{"formula": "free-standing (001) slab of monoclinic (P21/c) Hf₀.₅Zr₀.₅O₂ with 6 cation layers", "case": "Hf and Zr in alternate planes, 2×1 cell, bare, doped with 2 Y for Hf and 1 O vacancy per 53 Å² cell, dopants in the outermost cation layer at the face with the lower vacuum level before doping", "xc": "r2SCAN on r2SCAN+rVV10 geometries", "remark": "not checked against measurements", "E_sol (from bixbyite Y₂O₃, releasing m-HfO₂) [eV per Y]": -0.125, "change in the vacuum-level step ΔE_vac due to doping (high-E_vac minus low-E_vac surface, labeled before doping) [eV]": 0.70}
{"formula": "free-standing (1̄11) slab of monoclinic (P21/c) ZrO₂ with 6 cation layers", "case": "with 2 H2O taken up on each face, doped with 2 Y for Zr and 1 O vacancy per 44 Å² cell, dopants in the outermost cation layer", "xc": "LDA on r2SCAN+rVV10 geometries", "remark": "not checked against measurements", "E_sol (from bixbyite Y₂O₃, releasing m-ZrO₂) [eV per Y]": -0.228}
{"formula": "freestanding (0001)-oriented film of wurtzite AlN (P63mc, 7 cation layers thick)", "case": "2×2 cell, with 3 × (OH⁻ added on the positive face and H⁺ added on the negative face), doped with 1 Y for Al per 33 Å² cell, dopants in the outermost cation layer at the polarization's negative face", "xc": "LDA on r2SCAN+rVV10 geometries", "remark": "not checked against measurements; includes a lasting rearrangement of the host", "solution energy (taking up rock-salt YN and giving off wurtzite AlN) [eV per Y]": 2.444}
{"formula": "freestanding (110)-oriented rutile TiO₂ (P42/mnm) film 6 cation layers thick", "case": "2×1 cell, bare, doped with 2 Y for Ti and 1 O vacancy per 38 Å² cell, dopants in the outermost cation layer", "xc": "one-shot HSE06 on r2SCAN+rVV10 orbitals and geometries", "remark": "not checked against measurements; includes a lasting rearrangement of the host", "solution energy (taking up bixbyite Y2O3 and giving off rutile TiO2) [eV per Y]": 0.330}